DFT-PBEsol predicts that the (010) surface of Ag$_{5}$Ba$_{6}$Pd (Cmmm) (16.7 Å thick film) has a work function of 2.37 eV.
MACE-MPA-0+D3(BJ) (machine-learned potential) predicts that a neutral Hf self-interstitial ($\mathrm{Hf_{i}}$) in HfS$_{4}$Sn (C2/m) (36-atom supercell, elemental reference states) has an energy of formation of -3.36 eV.
DFT-HSE06 gives Cd$_{4}$SSe$_{7}$Zn$_{4}$ (P3m1) a computed widest gap in the density of states around E$_{F}$ of 1.688 eV and a computed ε(lowest unoccupied) − ε(highest occupied) of 1.688 eV.
HSE12s predicts that a (11-20)-oriented film of AgInTi (≈9-Å-thick layer) has a work function of 4.52 eV.
DFT-r2SCAN predicts that the (010) surface of GeNbNi (Pnma) (5.6 Å thick film) has an average distance from each atom to its closest neighbor of 2.417 Å, a film thickness measured between the outermost atomic centers of 4.309 Å and a minimum distance between any two atoms of 2.327 Å.
DFT-PBEsol predicts that neutral O at an interstitial site ($\mathrm{O_{i}}$) in CuPt$_{5}$ (P4/mmm) (24-atom host supercell, Pt-rich regime) has an energy of formation of 1.72 eV.
MACE-MPA-0 (machine-learned potential) gives Al$_{4}$Cu$_{3}$InNi$_{2}$ (Cm) a volume per atom of 14.3 A^3/atom.
DFT-r2SCAN predicts that Ag$_{3}$Br$_{2}$Cl$_{2}$ (P-1) has a volume per atom of 24.6 A^3/atom.
DFT-PBEsol predicts that a neutral Am-site vacancy ($\mathrm{V_{Am}}$) in AmCl$_{3}$ (P6$_{3}$/m) (24-atom simulation cell) has an avg. 1NN radial relaxation around the defect (+ outward, − inward) of 0.100 Å and a maximum atomic displacement in the host lattice of 0.168 Å.
DFT-PBEsol predicts that the (001) surface of Co$_{5}$TaTi$_{6}$ (Immm) (6.3 Å thick film) has a work function of 4.20 eV.
DFT-r2SCAN predicts that the (010) surface of MgZn3O4 (P21/m) (4.5 Å film) has an average distance from each atom to its closest neighbor of 2.025 Å, a film thickness measured between the outermost atomic centers of 2.925 Å and a minimum distance between any two atoms of 1.990 Å.
DFT (LDA) gives Zn substituting for Cu (6-fold site) in ScCu5 (P6/mmm) (1 in 30) a D(E) averaged from about 0.4 eV below to about 0.4 eV above E$_{F}$ of 0.586 states/eV per atom.